compound; case; method; remark; length of the shortest ruthenium–ruthenium bond [Å]; maximum bond distance r_max(Ru–Ru) [Å]; Ru–C bond length to the adsorbate [Å]
O-precovered Ru(0001) (0.25 ML, hcp sites, 2×2); "surface Ru atom (bonded to 9 Ru, and to C of the adsorbate; 1.2 Å below the adsorbate-free surface's top heavy atom) beside the adsorbed product of the step RuCp2 → Ru(C5H5)* + C5H5*, coverage 0.99 per nm²"; r2SCAN+rVV10; the product may have lower forms; 2.56; 2.73; 2.17